DFT results

| compound | symmetry | functional | result |
|---|---|---|---|
| NaPF6·H2O | Pnna | DFT (r2SCAN) | electron density of states mass 0.62 m_e; effective density of conduction states at 300 K 1.2e+19 per cm³; distance to the next conduction band 1.20 eV; hole mass 25 m_e; hole density of states mass 17 m_e; effective density of valence states at 300 K 1.7e+21 per cm³ |
| Fr2LiCrF6 | P-3m1 | r2SCAN+U | electron density of states mass 16 m_e; effective density of conduction states at 300 K 1.7e+21 per cm³; distance to the next conduction band of its spin 0.00 eV; distance to the conduction bottom of the other spin 0.63 eV; hole mass 24 m_e; hole density of states mass 15 m_e |
| C6H13Cl3CoN2 | P2_1 | r2SCAN+rVV10 | electron density of states mass 11 m_e; effective density of conduction states at 300 K 9.1e+20 per cm³; distance to the next conduction band of its spin 0.00 eV; distance to the conduction bottom of the other spin 2.20 eV; hole mass 36 m_e; hole density of states mass 11 m_e |
| Sr2PtO4 | Pbam | DFT (r2SCAN) | electron density of states mass 5.0 m_e; effective density of conduction states at 300 K 2.8e+20 per cm³; distance to the next conduction band 0.00 eV; hole mass 2.1 m_e; hole density of states mass 3.0 m_e; effective density of valence states at 300 K 1.3e+20 per cm³ |
| MgVO(AsO4) | P2_12_12_1 | DFT (r2SCAN) | electron density of states mass 24 m_e; effective density of conduction states at 300 K 2.9e+21 per cm³; distance to the next conduction band of its spin 0.00 eV; hole mass 28 m_e; hole density of states mass 13 m_e; effective density of valence states at 300 K 1.1e+21 per cm³ |
| Sm2ZrS5 | Pnma | DFT (r2SCAN) | electron density of states mass 0.71 m_e; effective density of conduction states at 300 K 1.5e+19 per cm³; distance to the next conduction band 0.41 eV; hole mass 0.67 m_e; hole density of states mass 0.64 m_e; effective density of valence states at 300 K 1.3e+19 per cm³ |
| FrAsH | C2/m | r2SCAN+rVV10 | electron density of states mass 0.52 m_e; effective density of conduction states at 300 K 9.5e+18 per cm³; distance to the next conduction band 0.74 eV; hole mass 0.65 m_e; hole density of states mass 0.78 m_e; effective density of valence states at 300 K 1.7e+19 per cm³ |
| BaSi(PO4)2 | C2/m | DFT (r2SCAN) | electron density of states mass 0.53 m_e; effective density of conduction states at 300 K 9.8e+18 per cm³; distance to the next conduction band 1.21 eV; hole mass 2.3 m_e; hole density of states mass 4.0 m_e; effective density of valence states at 300 K 2e+20 per cm³ |
| K3Sr(CO3)(PO4) | P2_1/m | DFT (r2SCAN) | electron density of states mass 0.64 m_e; effective density of conduction states at 300 K 1.3e+19 per cm³; distance to the next conduction band 1.25 eV; hole mass 20 m_e; hole density of states mass 17 m_e; effective density of valence states at 300 K 1.7e+21 per cm³ |
| Rb2KCdBr5 | I4/mcm | r2SCAN+rVV10 | electron density of states mass 0.45 m_e; effective density of conduction states at 300 K 7.6e+18 per cm³; distance to the next conduction band 1.05 eV; hole mass 4.7 m_e; hole density of states mass 3.6 m_e; effective density of valence states at 300 K 1.7e+20 per cm³ |
| Na2Ca3PuO6 | C2/m | DFT (r2SCAN) | electron density of states mass 14 m_e; effective density of conduction states at 300 K 1.4e+21 per cm³; distance to the next conduction band of its spin 0.53 eV; hole mass 15 m_e; hole density of states mass 8.8 m_e; effective density of valence states at 300 K 6.6e+20 per cm³ |
| TlHgCrF6 | P312 | r2SCAN+U | electron density of states mass 1.0 m_e; effective density of conduction states at 300 K 2.6e+19 per cm³; distance to the next conduction band of its spin 0.28 eV; hole mass 9.7 m_e; hole density of states mass 10 m_e; effective density of valence states at 300 K 7.9e+20 per cm³ |
| CsMnSbS3 | Cmcm | r2SCAN+rVV10 | electron density of states mass 2.2 m_e; effective density of conduction states at 300 K 8.2e+19 per cm³; distance to the next conduction band of its spin 0.00 eV; hole mass 0.30 m_e; hole density of states mass 0.66 m_e; effective density of valence states at 300 K 1.4e+19 per cm³ |
| Cs3Sn2(SO4)2Cl3 | C2/m | DFT (r2SCAN) | electron density of states mass 1.9 m_e; effective density of conduction states at 300 K 6.7e+19 per cm³; distance to the next conduction band 0.40 eV; hole mass 1.2 m_e; hole density of states mass 3.0 m_e; effective density of valence states at 300 K 1.3e+20 per cm³ |
| TlSmW2O8 | C2/c | DFT (r2SCAN) | electron density of states mass 3.2 m_e; effective density of conduction states at 300 K 1.5e+20 per cm³; distance to the next conduction band 0.20 eV; hole mass 1.7 m_e; hole density of states mass 1.6 m_e; effective density of valence states at 300 K 5.1e+19 per cm³ |
| RbKPbBr4 | I4mm | r2SCAN+rVV10 | electron density of states mass 0.96 m_e; effective density of conduction states at 300 K 2.4e+19 per cm³; distance to the next conduction band 0.00 eV; hole mass 0.32 m_e; hole density of states mass 1.0 m_e; effective density of valence states at 300 K 2.5e+19 per cm³ |
| LaPuBr6 | R-3 | r2SCAN+rVV10 | electron density of states mass 7.0 m_e; effective density of conduction states at 300 K 4.6e+20 per cm³; distance to the next conduction band of its spin 0.00 eV; distance to the conduction bottom of the other spin 1.56 eV; hole density of states mass 23 m_e; effective density of valence states at 300 K 2.7e+21 per cm³ |
| CsCu2F7 | C2/c | DFT (r2SCAN) | electron density of states mass 23 m_e; effective density of conduction states at 300 K 2.8e+21 per cm³; distance to the next conduction band 0.00 eV; hole mass 9.3 m_e; hole density of states mass 8.1 m_e; effective density of valence states at 300 K 5.7e+20 per cm³ |
| thorium(IV) sulfide | Fm-3m | DFT (r2SCAN) | electron density of states mass 5.4 m_e; effective density of conduction states at 300 K 3.1e+20 per cm³; distance to the next conduction band 0.00 eV; hole mass 0.68 m_e; hole density of states mass 5.0 m_e; effective density of valence states at 300 K 2.8e+20 per cm³ |
| LaGaPoO6 | P-31c | DFT (r2SCAN) | electron density of states mass 0.80 m_e; effective density of conduction states at 300 K 1.8e+19 per cm³; distance to the next conduction band 0.21 eV; hole mass 3.4 m_e; hole density of states mass 10 m_e; effective density of valence states at 300 K 8.5e+20 per cm³ |
| Ho3YN4 | Pm-3m | DFT (r2SCAN) | electron density of states mass 0.58 m_e; effective density of conduction states at 300 K 1.1e+19 per cm³; distance to the next conduction band 0.00 eV; hole mass 0.49 m_e; hole density of states mass 1.2 m_e; effective density of valence states at 300 K 3.3e+19 per cm³ |
| CsKMnCl4 | P2_1/m | r2SCAN+U+rVV10 | electron density of states mass 0.61 m_e; effective density of conduction states at 300 K 1.2e+19 per cm³; distance to the next conduction band of its spin 0.11 eV; hole mass 2.0 m_e; hole density of states mass 5.3 m_e; effective density of valence states at 300 K 3.1e+20 per cm³ |
| C8H16N2O3 | P-1 | r2SCAN+rVV10 | electron density of states mass 5.9 m_e; effective density of conduction states at 300 K 3.6e+20 per cm³; distance to the next conduction band 0.21 eV; hole mass 10 m_e; hole density of states mass 12 m_e; effective density of valence states at 300 K 1.1e+21 per cm³ |
| Zn3ScGaO6 | R3m | DFT (r2SCAN) | electron density of states mass 0.33 m_e; effective density of conduction states at 300 K 4.7e+18 per cm³; distance to the next conduction band 1.39 eV; hole mass 2.2 m_e; hole density of states mass 4.2 m_e; effective density of valence states at 300 K 2.1e+20 per cm³ |